CoNi5Ti (I4mm) by EAM (force field) → lowest q = 0 optical phonon frequency ν_opt (minus sign if imaginary) 87.70 1/cm
AgClNa2 (Cmcm) by PBEsol → lowest q = 0 optical phonon frequency ν_opt (minus sign if imaginary) 37.28 1/cm
Pd2Si (Fm-3m) by LDA → lowest q = 0 optical phonon frequency ν_opt (minus sign if imaginary) 199.9 1/cm
AgAs2In3S2 (P-4m2) by vdW-DF-C09 → lowest q = 0 optical phonon frequency ν_opt (minus sign if imaginary) 33.43 1/cm
Ir3Se2Te4 (C2/m) by PBEsol → lowest q = 0 optical phonon frequency ν_opt (minus sign if imaginary) 65.46 1/cm
ordered Ta0.5Nb0.5As (Imm2), biaxially strained by +2.4% in the (001) plane by vdW-DF2 → lowest q = 0 optical phonon frequency ν_opt (minus sign if imaginary) 110.1 1/cm
NaLiGe2Cl6 (R3) by r2SCAN → lowest q = 0 optical phonon frequency ν_opt (minus sign if imaginary) 45.54 1/cm
Au2CdSiSe4 (I-42m) by r2SCAN → lowest q = 0 optical phonon frequency ν_opt (minus sign if imaginary) -33.94 1/cm
BiLuO4 (P2/c) by SevenNet-l3i5 (machine-learned potential) (remark: doubtful) → lowest q = 0 optical phonon frequency ν_opt (minus sign if imaginary) 54.97 1/cm
Co2CuNi2 (R3m) by EAM (force field) → lowest q = 0 optical phonon frequency ν_opt (minus sign if imaginary) 78.64 1/cm
Co9HfZr2 (R-3m) by MACE-MPA-0 (machine-learned potential) → lowest q = 0 optical phonon frequency ν_opt (minus sign if imaginary) 70.22 1/cm
MnPd2Sb (Fm-3m), at the lattice parameters of MnNi2Sb by PET-OMat-S (machine-learned potential) → lowest q = 0 optical phonon frequency ν_opt (minus sign if imaginary) 170.4 1/cm
CCaN2 (I-42d) by PBEsol → lowest q = 0 optical phonon frequency ν_opt (minus sign if imaginary) 41.49 1/cm, one-third of the trace of the high-frequency dielectric tensor 2.836, direction-averaged n(0) 1.684, birefringence Δn (n_e − n_o) 0.344
AgNb4 (I4/m) by SevenNet-l3i5 (machine-learned potential) → lowest q = 0 optical phonon frequency ν_opt (minus sign if imaginary) 91.96 1/cm
Li6W (Fm-3m) by PBEsol (remark: doubtful: a missing or small moment may come from starting with too little spin, or none) → lowest q = 0 optical phonon frequency ν_opt (minus sign if imaginary) -183.9 1/cm
ordered Mg0.5Cd0.5InCl3 (R3) by PBEsol → lowest q = 0 optical phonon frequency ν_opt (minus sign if imaginary) 29.19 1/cm, one-third of the trace of the high-frequency dielectric tensor 4.223, direction-averaged n(0) 2.055